Simulation summary

Within hybrid DFT (HSE06), a (010) film of Nb3WMo2 (about 8 Å thick ({100} on the underlying tetragonal axes), with Cu for the outermost Mo) is found to have a vacuum work function of 3.7 eV.
Substitutional Li on the Pt site in AlCuPt$_{2}$ (P4/mmm, No. 123) (1 out of 16) was studied in DFT (r2SCAN), where its substitutional energy equals 0.6 eV.
P substituting for O (site 7 of 8) in LaCuW2O8 (P-1) (1 in 16) was studied in WC (remark: doubtful), where its calculated largest E$_{g}$ near the Fermi energy equals 0.837 eV.
Within MACE-MPA-0 (machine-learned potential), BaPdGeSi₂ (I4mm) is found to have a lowest zone-centre optic mode frequency (negative when imaginary) of 95.77 cm-1.
Within DFT (r2SCAN), H$_{3}$Lu$_{3}$SeTe$_{2}$ (R32, No. 155) (remark: doubtful) is found to have an electron effective mass m* of 0.23 m₀.
CaCo4In6 (I-42m) was studied in SevenNet-l3i5 (machine-learned potential), where its atomic volume equals 20 Å³/atom.
Substitutional N on the O site (4-fold site) in O$_{8}$SiZr$_{3}$ (I$\bar{4}$2m, No. 121) (1 out of 32) was studied in r2SCAN+rVV10, where its calculated largest E$_{g}$ near the Fermi energy equals 2.612 eV and its calculated occupied-unoccupied gap equals 1.068 eV.
Within DFT (LDA), Ag$_{2}$NbO$_{6}$Ta (P4/mmm, No. 123) is found to have a calculated E$_{gap}$ of 1.6 eV.